Computed values

We ran PBEsol on CsZnBr3 [P63/mmc] and found that its ΔHf is -1.4 eV/atom.
We ran MACE-MPA-0 (machine-learned potential) on a two-dimensional (2D) nanosheet of WReMoS₃Se₃ and found that its ΔHf is -0.6 eV/atom.
We ran r2SCAN+D4 on ordered Na₀.₂₅Li₀.₇₅H [Pm3̄m] and found that its ΔHf is -0.4 eV/atom.
We ran PET-OMat-S+D3(BJ) (machine-learned potential) on Zn₂PBr [R3m] and found that its ΔHf is -0.4 eV/atom.
When ordered In₀.₄Al₀.₂Ga₀.₄As [P1] is calculated with PBE+D3(BJ) (remark: doubtful: it includes the strain energy of another functional's geometry), the ΔHf is -0.3 eV/atom.
We ran PBEsol on ordered Ta₀.₅Nb₀.₅N [Imm2] and found that its ΔHf is -1.3 eV/atom.
We ran PBE on orthorhombic NiGe [Pnma] and found that its ΔHf is -0.3 eV/atom.
When InGa₄AlN₆ [P3] is calculated with PBEsol+D3(BJ) (remark: doubtful: it includes the strain energy of another functional's geometry), the ΔHf is -0.7 eV/atom.
When hexagonal gallium telluride is calculated with PBE+D3 (remark: doubtful: it includes the strain energy of another functional's geometry), the ΔHf is -0.4 eV/atom. Measurements on GaTe (C2/m) find a formation enthalpy of -78.8 kJ/mol (298 K, calorimetry).
When nickel monosilicide (NiSi) [Pmmn] is calculated with MACE-MPA-0 (machine-learned potential) (remark: doubtful: it relaxed to a cell whose proportions differ from the given one's by over 8%), the ΔHf is -0.5 eV/atom. Experimentally, NiSi (Pnma) has a formation enthalpy of -21.41 kcal/mol (298 K).
When rocksalt lanthanum arsenide [Fm3̄m] is calculated with PW91 (remark: doubtful: it includes the strain energy of another functional's geometry), the ΔHf is -1.6 eV/atom. Experimentally, it has a formation enthalpy of -73 kcal/mol (NaCl structure).
We ran MACE-MPA-0+D3(BJ) (machine-learned potential) on ilmenite cadmium metastannate [R3̄] and found that its ΔHf is -1.7 eV/atom.
When CdHgZnS3 [P3m1] is calculated with PBE, the ΔHf is -0.5 eV/atom.
We ran revPBE on ordered Hf₀.₅Zr₀.₅SiO₄ [I4̄] (remark: doubtful: it includes the strain energy of another functional's geometry) and found that its ΔHf is -2.9 eV/atom.
We ran revPBE on Cs2O [R-3m] (remark: doubtful: it includes the strain energy of another functional's geometry) and found that its ΔHf is -0.8 eV/atom. In the lab, Cs2O (R-3m) shows a formation enthalpy of -346 kJ/mol (hexagonal, 298 K).
When TaMoSe4 [Cm] is calculated with PET-OMat-S (machine-learned potential) (remark: doubtful: it includes the strain energy of another functional's geometry), the ΔHf is -0.7 eV/atom.
When La₃Ga [Pm3̄m] is calculated with MACE-MPA-0 (machine-learned potential), the ΔHf is -0.3 eV/atom.
We ran MACE-MPA-0+D3(BJ) (machine-learned potential) on WMoS3Te [Pmn21] and found that its ΔHf is -0.7 eV/atom.
When Cs₂SiCl₃F₃ [Fmm2] is calculated with r2SCAN, the ΔHf is -2.6 eV/atom.
We ran LDA on Ge₂NBr [Pmn2₁] (remark: doubtful: it includes the strain energy of another functional's geometry) and found that its ΔHf is -0.2 eV/atom.
We ran PET-OMat-S (machine-learned potential) on Heusler LiAg₂In and found that its ΔHf is -0.2 eV/atom.
When SrZrGaSb [Amm2] is calculated with PET-MAD-S 1.6 (machine-learned potential), the ΔHf is -0.5 eV/atom.
We ran LDA on ordered Ga₀.₂₅Al₀.₇₅As [Cm] and found that its ΔHf is -0.4 eV/atom.
When a two-dimensional (2D) nanosheet of Bi₂TeSe₂ [C2/m] (1 layer) is calculated with PBE+D3(BJ), the ΔHf is -0.3 eV/atom.